Simulation summary

Q: What does r2SCAN give for monoclinic Rb2LaYTe4 (P2/m, #10)?
A: The bulk modulus is 28 GPa.

Q: What does GW (G0W0 from r2SCAN) give for monoclinic MgBeMn2Te4 (Cm, #8) (remark: doubtful)?
A: The calculated band gap is 2.8 eV.

Task: estimate the HISS result for tetragonal ordered Mg0.5Cd0.5Zn2Rh4Sn (I4/mmm, #139).
Answer: density of states within about 0.4 eV of the Fermi level 0.247 states/eV per atom

Task: estimate the r2SCAN result for rhombohedral Cr2CdC (R3m, #160) (on the lattice of Cr2AlC).
Answer: bulk modulus 288 GPa

Task: estimate the PET-OMat-S (machine-learned potential) result for orthorhombic VFeCoRh (Pmmm, #47).
Answer: volume 12 Å³ per atom

Task: estimate the SevenNet-l3i5 (machine-learned potential) result for tetragonal La2Ni4CoSi3 (P-4m2, #115).
Answer: shear modulus (Hill average) 36.59 GPa, Young's modulus (Hill average) 99.24 GPa, elastic constant C11 165.1 GPa, elastic constant C12 73.07 GPa, elastic constant C13 101.7 GPa and elastic constant C33 153.6 GPa

Q: What does r2SCAN+rVV10 give for monoclinic MgZnSiO4 (Cm, #8)?
A: The calculated smallest direct gap is 3.184 eV.

Q: What does OFR2 give for rhombohedral ordered Cd0.75Hg0.25Te (R3m, #160)?
A: The calculated band gap is 0.3 eV.
Measurements on Cd0.75Hg0.25Te (alloy, F-43m) find an optical gap of 1.03 eV (film, electrodeposited, annealed at 300 C, optical absorption).

Task: estimate the r2SCAN result for rhombohedral Pd3Al2Sn3 (R-3m, #166) (on the lattice of Pd3In2Sn3).
Answer: density of states within about 0.2 eV of the Fermi level 0.362 states/eV per atom

Q: What does r2SCAN give for trigonal AuCuBr6 (P3, #143)?
A: The calculated band gap is 0.0 eV.

Q: What does PBEsol+D3(BJ)-ATM give for Nb2AlN (P63/mmc)?
A: The density of states within about 0.2 eV of the Fermi level is 0.278 states/eV per atom.

Task: estimate the PBEsol result for orthorhombic Fe8Co3Pt2Ni3 (Amm2, #38).
Answer: volume 12 Å³ per atom

Task: estimate the r2SCAN result for cubic double perovskite ScPb2TaO6 (at 3 GPa).
Answer: volume 13 Å³ per atom

Task: estimate the vdW-DF2 result for triclinic Pt3ZnPbSb (P1, #1) (remark: doubtful: it includes the strain energy of another functional's geometry).
Answer: energy relative to the Amm2 order -5.143 meV/atom

Q: What does PET-OMat-S (machine-learned potential) give for GeSi7C2 (Imm2) (+0.75% shear strain between [010] and [001])?
A: The energy relative to the unstrained cell is 0.254 meV/atom and the shear stress is 0.701 GPa.

Q: What does SCAN give for MgTaRu2 (Fm-3m)?
A: The density of states within about 0.2 eV of the Fermi level is 0.717 states/eV per atom and the mean Fermi velocity is 4.218 10⁵ m/s.

Task: estimate the LDA result for orthorhombic W4Pd (Fmmm, #69).
Answer: density of states within about 0.2 eV of the Fermi level 0.577 states/eV per atom

Task: estimate the PBEsol result for hexagonal YNiPb (P63/mmc, #194).
Answer: density of states within about 0.2 eV of the Fermi level 0.543 states/eV per atom, shear modulus (Hill average) 38.17 GPa, Young's modulus (Hill average) 100.3 GPa, elastic constant C11 160.6 GPa, elastic constant C12 108.6 GPa and elastic constant C13 54.66 GPa

Q: What does SCAN+rVV10 give for hexagonal CaLiAs (P-6m2, #187)?
A: The formation energy is -1.0 eV per atom.

Task: estimate the MACE-MPA-0+D3(BJ) (machine-learned potential) result for trigonal Sn3S2Se4 (P-3m1, #164) (P-3m1 order with 17% unlike pairs).
Answer: volume 25 Å³ per atom

Q: What does PBEsol give for orthorhombic Rh2NiCuAl4 (Amm2, #38) (remark: without LO-TO splitting)?
A: The highest zone-center phonon frequency is 374 cm⁻¹.

Q: What does PET-MAD-S 1.6 (machine-learned potential) give for cubic Ir7Sn (Fm-3m, #225) (+2.4% uniaxial strain along [110])?
A: The energy relative to the unstrained cell is 10.06 meV/atom and the uniaxial stress, positive in tension is 8.714 GPa.

Q: What does PET-MAD-S 1.6 (machine-learned potential) give for LiCa2AlSe4 (I-4)?
A: The volume is 29 Å³ per atom.

Task: estimate the HSE06+D3 result for monoclinic C7H5P (Pc, #7) (at 0.5 GPa).
Answer: lattice constant a 3.902 Å, lattice constant b 5.701 Å, lattice constant c 13.79 Å, density 1.305 g/cm³, mean distance to the nearest neighbour 1.163 Å and shortest distance from C to its first shell of neighbours 1.067 Å